Simulation summary

Q: What does r²SCAN+rVV10 give for the etch step (*Si)SiHF2 + H2O(g) → *SiH + SiHF2(OH)(g) (H2O breaking the last Si-Si back bond) on slab of Si(111) whose top-layer atoms are each capped with one H (1.15 nm² cell)?
A: The ZPE correction to E_a (adsorbed state → TS) is -0.06 eV, the ZPE(TS) − ZPE(separated reactants) is -0.01 eV, the ZPE(adsorbed reactant state) − ZPE(separated reactants) is 0.05 eV and the ZPE correction to the reaction energy (separated reactants → separated products) is -0.01 eV.

Q: What does r²SCAN+rVV10 give for the etch step (*O)SiF3 + CF2(g) → SiF3-CF2-*O (CF2 inserting into the Si-O back bond; once the site has reacted with 1 HF) on a-SiO₂ with F at an areal density of 4.1 × 10¹⁴ cm⁻² (at a site with one Si that starts bonded to F at 1.56, F at 1.57, F at 1.57 and O at 1.61 Å, whose 1.61 Å bond breaks, 1.45 nm² cell) (remark: one patch of a glass that a learned potential made; one site of one small amorphous model; the surface is metastable, as it has a lower form)?
A: The ZPE correction to E_a (adsorbed state → TS) is 0.06 eV, the ZPE(TS) − ZPE(separated reactants) is 0.08 eV, the ZPE(adsorbed reactant state) − ZPE(separated reactants) is 0.02 eV and the ΔZPE of reaction, from isolated reactants to product is 0.12 eV.